Computed values

formula  system  method  remark  energy relative to the polar Pca21 film [meV per formula unit]
polar orthorhombic (Pca21) Hf₀.₅Zr₀.₅O₂ with Ga on 12.5% of the cation sites and compensating vacancies on 3.12% of the O sites  film constrained in plane to the (001) net of the polar phase, biaxially strained by 0%, own lowest-energy orientation, alloy modeled by one Hf₁₄Zr₁₄Ga₄O₆₂ SQS  r2SCAN meta-GGA  not checked against measurements  0.0
monoclinic HfO₂ (P21/c) alloyed with Sn at 6.25% of the metal sites  film constrained in plane to the (111) net of the polar phase, biaxially strained by 0%, own lowest-energy orientation, alloy modeled by one Hf₃₀Sn₂O₆₄ SQS  HSE06 on r2SCAN+rVV10 geometries  not checked against measurements; the monoclinic phase is strongly distorted  -6.9
Sn-doped polar orthorhombic Hf₀.₅Zr₀.₅O₂ (Pca2₁) with Sn on 6.25% of cation sites  film constrained in plane to the (111) net of the polar phase, biaxially strained by +2%, own lowest-energy orientation, alloy modeled by one Hf₁₅Zr₁₅Sn₂O₆₄ SQS  r2SCAN+rVV10  not checked against measurements  0.0
tetragonal (P42/nmc) phase of ZrO₂ doped with Gd on 12.5% of cation sites, with 3.12% of the O sites vacant for charge compensation  film constrained in plane to the (111) net of the polar phase, biaxially strained by 0%, own lowest-energy orientation, alloy modeled by one Zr₂₈Gd₄O₆₂ SQS  DFT (PBEsol)  the same calculation in r2SCAN+rVV10 missed its lab check; a more distorted form of the stress-free polar phase is lower; the tetragonal cell is distorted, and is tetragonal only on average  -46.1
ZrO₂:La (6.25 cat%) in the monoclinic P21/c phase with compensating V_O on 1.56% of sites  film constrained in plane to the (001) net of the polar phase, biaxially strained by 0%, own lowest-energy orientation, alloy modeled by one Zr₃₀La₂O₆₃ SQS  DFT (PBEsol)  not checked against measurements  -22.1
non-polar orthorhombic (Pbcn) HfO₂ with uncompensated vacancies on 3.12% of the O sites  Hf₃₂O₆₂ supercell in its lowest-energy orientation, clamped to the -2% biaxially strained (001) plane of the polar phase  DFT (PBEsol)  not checked against measurements  55.2
tetragonal (P42/nmc) HfO2 with Lu on 6.25% of the cation sites and compensating vacancies on 1.56% of the O sites  clamped to the polar phase's (111) plane at -2% biaxial strain, in its own lowest orientation, one quasi-random Hf30Lu2O63 cell  DFT (PBEsol)  the same calculation in r2SCAN+rVV10 missed its lab check; the tetragonal cell is distorted, and is tetragonal only on average  20.1
polar orthorhombic (Pca21) HfO₂ with Gd on 6.25% of the cation sites and compensating vacancies on 1.56% of the O sites  film constrained in plane to the (001) net of the polar phase, biaxially strained by +1%, own lowest-energy orientation, alloy modeled by one Hf₃₀Gd₂O₆₃ SQS  DFT-LDA  not checked against measurements  -5.4
tetragonal (P42/nmc) Hf0.5Zr0.5O2 with Gd on 12.5% of the cation sites and compensating vacancies on 3.12% of the O sites  clamped to the polar phase's (001) plane at +2% biaxial strain, in its own lowest orientation, one quasi-random Hf14Zr14Gd4O62 cell  HSE06 on r2SCAN+rVV10 geometries  the same calculation in r2SCAN+rVV10 missed its lab check; the tetragonal cell is distorted, and is tetragonal only on average  13.4
polar orthorhombic (Pca21) HfO₂ with Y on 12.5% of the cation sites and compensating vacancies on 3.12% of the O sites  film constrained in plane to the (001) net of the polar phase, biaxially strained by 0%, own lowest-energy orientation, alloy modeled by one Hf₂₈Y₄O₆₂ SQS  r2SCAN+rVV10  not checked against measurements  0.0
Ba-doped antipolar orthorhombic Pbca Hf₀.₅Zr₀.₅O₂ with 3.12% Ba on the cation sites and 1.56% charge-compensating O vacancies on the O sites  film constrained in plane to the (001) net of the polar phase, biaxially strained by -3%, own lowest-energy orientation, alloy modeled by one Zr₁₆Hf₁₅BaO₆₃ SQS  r2SCAN meta-GGA  not checked against measurements  -83.1
(Al, Ta)-codoped t-ZrO₂ (P42/nmc) with dopants on 6.25% and 6.25% of cation sites, respectively  film constrained in plane to the (001) net of the polar phase, biaxially strained by 0%, own lowest-energy orientation, alloy modeled by one Zr₂₈Al₂Ta₂O₆₄ SQS  HSE06 on r2SCAN+rVV10 geometries  the same calculation in r2SCAN+rVV10 missed its lab check  3.2